We ran LAK on r2SCAN geometries on an O atom (bonded to 1 In, 1 Ga and 1 Zn; 2.62 Å from the defect) at an O vacancy (charge 0; the missing O was bonded to 1 In, 1 Ga and 1 Zn; nearest metals In at 1.5 Å, Zn at 1.7 Å, Ga at 2.7 Å, Zn at 2.9 Å and Zn at 3.5 Å) in amorphous InGaZnO₄ with a low mass density of 4.75 g cm⁻³ (remark: such values missed their lab check; a learned potential made the glass; includes a lasting rearrangement of the glass) and found that its electric quadrupole coupling constant C_Q of the O-17 nucleus is 4.68 MHz.
When an O atom (bonded to 1 In and 2 Ga; 3.78 Å from the defect) at an O vacancy holding two H (charge +2; as one H on metal and a hydroxyl; the missing O was bonded to 2 In and 1 Ga; nearest metals Ga at 1.9 Å, In at 2.1 Å, In at 2.2 Å, Ga at 3.2 Å and Ga at 3.2 Å) in amorphous indium gallium zinc oxide with an atomic ratio of In:Ga:Zn = 1:3:2 is calculated with LAK on r2SCAN geometries (remark: such values missed their lab check; a learned potential made the glass), the electric quadrupole coupling constant C_Q of the O-17 nucleus is 4.71 MHz.